Calculated properties

r²SCAN on HSE06 geometries predicts that Ca on Ga's site next to Mn on Ga's site in wurtzite GaN (space group P63mc) (charge 0, spin 3/2, about Cs symmetry, nucleus: Ga with 4 N at 1.92 to 1.97 Å, 3.23 Å from the atom with the most spin, mean of 2 alike) (remark: the sign means little, as η is near 1) has a ⁶⁹Ga quadrupolar coupling constant CQ of 15.6 MHz. HSE predicts that a pair made of Ti at the Ga position and Ge at the Ga position (TiGa–GeGa) in β-Ga2O3 (space group #12) (charge +1, spin 1/2, on the Ga site with 4 O at a mean 1.84 Å and the Ga site with 6 O at a mean 2.00 Å, about C1 symmetry, nucleus: Ga with 6 O at 1.93 to 2.07 Å, 3.05 Å from the atom with the most spin) has a ⁶⁹Ga quadrupolar coupling constant CQ of 7.45 MHz, an EFG asymmetry parameter η of 0.74, a Voronoi spin population of the atom of 0.007 electrons, an integrated s spin density inside the atomic PAW sphere of 0.006 electrons, a p-orbital spin population in the atom's PAW sphere of 0.002 electrons and an integrated d spin density inside the atomic PAW sphere of 0.001 electrons.